[DFT (r2SCAN)] a-In–Ga–Zn–O with cation ratio In:Ga:Zn = 2:1:3, In atom (bonded to 6 O; 3.60 Å from the defect) at an O vacancy holding one H (charge -1; as H on metal; the missing O was bonded to 2 In and 2 Zn; nearest metals Zn at 1.5 Å, In at 1.7 Å, Zn at 2.1 Å, In at 2.5 Å and In at 3.5 Å) (remark: such values missed their lab check, which had only other elements; a learned potential made the glass; it may ionize in a larger cell; metals trap two of the electrons, and in HSE06 such forms are almost never as stable as charge +1): C_Q (e²qQ/h) of ¹¹⁵In = 168 MHz, quadrupolar asymmetry = 0.58
[DFT (r2SCAN)] a-In–Ga–Zn–O with cation ratio In:Ga:Zn = 10:1:1, In atom (bonded to 6 O at 2.13 to 2.42 Å), defect-free, quenched sample 6 (remark: such values missed their lab check, which had only other elements; a learned potential made the glass): C_Q (e²qQ/h) of ¹¹⁵In = -178 MHz, quadrupolar asymmetry = 0.80
[DFT (r2SCAN)] amorphous In-Zn-O with In:Zn = 1:3, In atom (with a share of the trapped electrons; neighbours O at 2.09, 2.17 and 2.23 Å; nearest metal Zn at 2.62 Å; 2.74 Å from the defect) at interstitial H (charge -1; as a hydroxyl; nearest metals Zn at 2.3 Å, Zn at 2.5 Å, Zn at 2.7 Å, In at 2.7 Å and In at 2.7 Å) (remark: such values missed their lab check, which had only other elements; a learned potential made the glass; it may ionize in a larger cell; metals trap two of the electrons, and in HSE06 such forms are almost never as stable as charge +1): C_Q (e²qQ/h) of ¹¹⁵In = -256 MHz, quadrupolar asymmetry = 0.79
[HSE06 on r2SCAN geometries] a-In–Ga–Zn–O with cation ratio In:Ga:Zn = 3:1:2, In atom (bonded to 5 O and 1 H; to 6 O without the defect; 1.90 Å from the defect) at an O vacancy with one H 3.6 Å away (charge -1; as H on metal; the missing O was bonded to 3 In and 1 Ga; the metals nearest to the vacant site are Zn at 1.5 Å, Ga at 1.6 Å, In at 2.5 Å, Zn at 2.8 Å and Zn at 3.5 Å) (remark: such values missed their lab check, which had only other elements; a learned potential made the glass; it may ionize in a larger cell; metals trap two of the electrons, and in HSE06 such forms are almost never as stable as charge +1): C_Q (e²qQ/h) of ¹¹⁵In = 270 MHz
[DFT (r2SCAN)] amorphous In-Zn oxide (In:Zn = 2:1), In atom (bonded to 5 O at 2.06 to 2.21 Å), defect-free, quenched sample 7 (remark: such values missed their lab check, which had only other elements; a learned potential made the glass; the sign means little, as η is near 1): C_Q (e²qQ/h) of ¹¹⁵In = -74 MHz, quadrupolar asymmetry = 0.97
[LAK on r2SCAN geometries] amorphous In-Zn oxide (In:Zn = 1:1), In atom (bonded to 5 O; 3.85 Å from the defect) at an O vacancy holding one H (charge -1; as H on metal; the missing O was bonded to 1 In and 2 Zn; nearest metals Zn at 1.8 Å, In at 2.4 Å, Zn at 2.4 Å, In at 3.4 Å and Zn at 3.7 Å) (remark: such values missed their lab check, which had only other elements; a learned potential made the glass; it may ionize in a larger cell; metals trap two of the electrons, and in HSE06 such forms are almost never as stable as charge +1): C_Q (e²qQ/h) of ¹¹⁵In = 196 MHz
[HSE06 on r2SCAN geometries] amorphous In-Ga oxide (In:Ga = 2:1), In atom (with a share of the trapped electrons; neighbours O at 2.14, 2.20, 2.20 and 2.25 Å; nearest metal In at 3.13 Å; 1.84 Å from the defect) at an O vacancy (charge 0; the missing O was bonded to 4 In; nearest metals In at 1.8 Å, In at 1.9 Å, In at 2.4 Å, In at 2.5 Å and Ga at 3.5 Å) (remark: such values missed their lab check, which had only other elements; a learned potential made the glass): C_Q (e²qQ/h) of ¹¹⁵In = 174 MHz, quadrupolar asymmetry = 0.77
[HSE06 on r2SCAN geometries] amorphous-phase In₂O₃, In atom (bonded to 5 O; to 6 O without the defect; 2.29 Å from the defect) at an O vacancy holding two H (charge 0; as two H on metals; the missing O was bonded to 3 In; nearest metals In at 2.2 Å, In at 2.3 Å, In at 2.4 Å, In at 3.2 Å and In at 3.2 Å) (remark: such values missed their lab check, which had only other elements; a learned potential made the glass): C_Q (e²qQ/h) of ¹¹⁵In = 284 MHz
[DFT (r2SCAN)] amorphous In-Ga oxide (In:Ga = 3:1), In atom (bonded to 5 O at 2.01 to 2.19 Å), defect-free, quenched sample 7 (remark: such values missed their lab check, which had only other elements; a learned potential made the glass): C_Q (e²qQ/h) of ¹¹⁵In = -88 MHz, quadrupolar asymmetry = 0.48
[DFT (r2SCAN)] amorphous In-Zn-O with In:Zn = 5:1, In atom (bonded to 5 O; to 6 O without the defect; 2.20 Å from the defect) at an O vacancy (charge +2; the missing O was bonded to 3 In and 1 Zn; nearest metals In at 2.2 Å, In at 2.3 Å, Zn at 2.7 Å, In at 2.7 Å and In at 3.4 Å) (remark: such values missed their lab check, which had only other elements; a learned potential made the glass): C_Q (e²qQ/h) of ¹¹⁵In = -194 MHz, quadrupolar asymmetry = 0.59
[DFT (r2SCAN)] a-In–Ga–Zn–O with cation ratio In:Ga:Zn = 4:1:1, In atom (bonded to 6 O; 3.73 Å from the defect) at interstitial H (charge -1; as H on metal; nearest metals Zn at 1.6 Å, In at 1.9 Å, Ga at 2.8 Å, In at 2.9 Å and Ga at 3.0 Å) (remark: such values missed their lab check, which had only other elements; a learned potential made the glass; usually not the lowest form at this charge; includes a lasting rearrangement of the glass; the sign means little, as η is near 1): C_Q (e²qQ/h) of ¹¹⁵In = -111 MHz, quadrupolar asymmetry = 0.91
[DFT (r2SCAN)] amorphous In-Ga-Zn oxide (In:Ga:Zn = 1:2:1), In atom (bonded to 6 O; 3.00 Å from the defect) at interstitial H (charge +1; as a hydroxyl; nearest metals Ga at 2.5 Å, Ga at 2.5 Å, Zn at 2.9 Å, In at 3.0 Å and In at 3.9 Å) (remark: such values missed their lab check, which had only other elements; a learned potential made the glass): C_Q (e²qQ/h) of ¹¹⁵In = 217 MHz, quadrupolar asymmetry = 0.66
[LAK on r2SCAN geometries] amorphous In-Ga-Zn oxide (In:Ga:Zn = 3:2:1), In atom (bonded to 5 O; 3.46 Å from the defect) at an O vacancy holding one H (charge +1; as H on metal; the missing O was bonded to 1 In, 1 Ga and 2 Zn; nearest metals In at 2.0 Å, Zn at 2.1 Å, Zn at 2.3 Å, Ga at 2.5 Å and In at 3.6 Å) (remark: such values missed their lab check, which had only other elements; a learned potential made the glass; includes a lasting rearrangement of the glass): C_Q (e²qQ/h) of ¹¹⁵In = -188 MHz
[DFT (r2SCAN)] amorphous In-Ga oxide (In:Ga = 1:2), In atom (bonded to 5 O; 2.74 Å from the defect) at an O vacancy with one H 3.4 Å away (charge +1; as H on metal; the missing O was bonded to 1 In and 3 Ga; the metals nearest to the vacant site are Ga at 1.8 Å, Ga at 2.0 Å, Ga at 2.2 Å, In at 2.7 Å and Ga at 3.3 Å) (remark: such values missed their lab check, which had only other elements; a learned potential made the glass): C_Q (e²qQ/h) of ¹¹⁵In = 248 MHz, quadrupolar asymmetry = 0.45
[DFT (r2SCAN)] amorphous In-Ga oxide (In:Ga = 1:1), In atom (bonded to 5 O; 3.89 Å from the defect) at an O vacancy holding one H (charge +1; as H on metal; the missing O was bonded to 3 Ga; nearest metals Ga at 1.7 Å, Ga at 2.0 Å, Ga at 2.3 Å, Ga at 3.3 Å and In at 3.5 Å) (remark: such values missed their lab check, which had only other elements; a learned potential made the glass): C_Q (e²qQ/h) of ¹¹⁵In = -277 MHz, quadrupolar asymmetry = 0.09
[DFT (r2SCAN)] a-InGaZnO₄ (cooling rate 270 K/ps), In atom (bonded to 6 O; 3.64 Å from the defect) at an O vacancy with one H 4.0 Å away (charge +1; as H on metal; the missing O was bonded to 1 In and 2 Zn; the metals nearest to the vacant site are Zn at 1.8 Å, In at 2.2 Å, Zn at 2.3 Å, In at 2.8 Å and Ga at 3.1 Å) (remark: such values missed their lab check, which had only other elements; a learned potential made the glass; includes a lasting rearrangement of the glass; the sign means little, as η is near 1): C_Q (e²qQ/h) of ¹¹⁵In = -172 MHz, quadrupolar asymmetry = 0.96
[HSE06 on r2SCAN geometries] a-In–Ga–Zn–O with cation ratio In:Ga:Zn = 2:3:1, In atom (bonded to 5 O; to 6 O without the defect; 3.01 Å from the defect) at interstitial H (charge -1; as a hydroxyl; nearest metals Ga at 2.3 Å, Ga at 2.4 Å, In at 2.7 Å, In at 2.8 Å and In at 3.0 Å) (remark: such values missed their lab check, which had only other elements; a learned potential made the glass; metals trap two of the electrons, and in HSE06 such forms are almost never as stable as charge +1; includes a lasting rearrangement of the glass): C_Q (e²qQ/h) of ¹¹⁵In = 349 MHz
[DFT (r2SCAN)] a-In–Ga–Zn–O with cation ratio In:Ga:Zn = 3:1:1, In atom (bonded to 6 O; 3.42 Å from the defect) at an O vacancy holding two H (charge 0; as two H on metals; the missing O was bonded to 1 In and 2 Ga; nearest metals Ga at 2.0 Å, Ga at 2.2 Å, In at 2.7 Å, In at 3.4 Å and In at 3.6 Å) (remark: such values missed their lab check, which had only other elements; a learned potential made the glass): C_Q (e²qQ/h) of ¹¹⁵In = -278 MHz, quadrupolar asymmetry = 0.32
[LAK on r2SCAN geometries] a-In–Ga–Zn–O with cation ratio In:Ga:Zn = 1:4:1, In atom (neighbours O at 2.03, 2.12, 2.12, 2.25 and 2.31 Å; nearest metal Ga at 2.99 Å; 2.46 Å from the defect) at an O vacancy (charge +2; the missing O was bonded to 3 In and 1 Ga; nearest metals In at 2.4 Å, In at 2.5 Å, In at 2.5 Å, Ga at 2.5 Å and Ga at 3.2 Å) (remark: such values missed their lab check, which had only other elements; a learned potential made the glass; includes a lasting rearrangement of the glass): C_Q (e²qQ/h) of ¹¹⁵In = 269 MHz, quadrupolar asymmetry = 0.38
[HSE06 on r2SCAN geometries] a-In–Ga–Zn–O with cation ratio In:Ga:Zn = 5:1:6, In atom (bonded to 5 O at 2.09 to 2.26 Å), defect-free, quenched sample 7 (remark: such values missed their lab check, which had only other elements; a learned potential made the glass; the sign means little, as η is near 1): C_Q (e²qQ/h) of ¹¹⁵In = 266 MHz